Computed values

Crystal  Space group  System  Theory  Remark  Result
SrAu$_2$Al$_2$  I4/mmm, no. 139  (100) facet, thickness t = 6.5 Å  v2-sregTM  -  E$_{vac}$ − E$_F$ 3.61 eV
ordered Sr$_{0.75}$Ca$_{0.25}$ZrO$_3$  P$\bar{4}$2m, no. 111  -  r2SCAN  doubtful  directionally averaged hole effective mass (harmonic mean) 2.885 m_e
SbSe$_2$  R$\bar{3}$m, no. 166  two-dimensional crystal, 1-layer  r²SCAN+D3(BJ)  -  energy of cleavage 0.35 J m⁻²
RbScHgF6  P312  O substituting for F, 5.56% O  HSE06  -  computed largest E$_g$ near the Fermi energy 3.228 eV; computed energy gap between occupied and unoccupied states 3.228 eV; M$_{tot}$ per cell 1 μ_B; maximum atom-resolved spin moment 0.893 μ_B